rhombohedral Li₃Pt₂Sb₂ [R3̄m, rhombohedral], ISPIN = 1 | DFT (r2SCAN) | volume: 17.5 Å³ per atom
1T-NbS2 [P-3m1] | optB86b-vdW | formation energy: -1.11 eV per atom [measured: NbS2 (phase not stated): formation enthalpy = -356 kJ/mol, or -1.23 eV/atom (298.15 K)]
CsRb2Ag3Bi2 [R3m] | DFT (r2SCAN) | net magnetic moment: 0.00 μB per atom
trigonal Cs₃Sb₂I₃Br₆ [P3m1, trigonal] | hybrid DFT (HSE06) | computed least direct gap: 2.19 eV
tetragonal Nb₄CoGe [P4/mcc, tetragonal] | a learned potential, on a structure that the potential relaxed and DFT didn't | volume by a learned potential, on a structure that it relaxed and DFT didn't: 16.16 Å³ per atom | formation energy by a learned potential, on a structure that it relaxed and DFT didn't: -0.279 eV per atom | energy above rivals by a learned potential, on a structure that it relaxed and DFT didn't: 38 meV per atom
Ga3Sb2As [Cmc21] | r²SCAN+rVV10 | computed band gap: 0.62 eV
tetragonal LiPd₄InGe [P4/mmm, tetragonal] | DFT (r2SCAN) | phonon-limited resistivity at 300 K along the best direction: 4.70 μΩ cm | ratio of the highest to the lowest resistivity by direction: 2.07 | phonon-limited resistivity at 77 K by Ziman's formula in r2SCAN: 1.26 μΩ cm | rise of the phonon-limited resistivity with temperature at 300 K in r2SCAN: 0.36 % per K | Drude lifetime of the electrons at 300 K in r2SCAN: 23.1 fs | plasma energy in r2SCAN: 5.44 eV
tetragonal Nb₄WRe₂Ru [I4/mmm, tetragonal] | r²SCAN, from the optical spectrum | plasma energy of the free electrons: 4.90 eV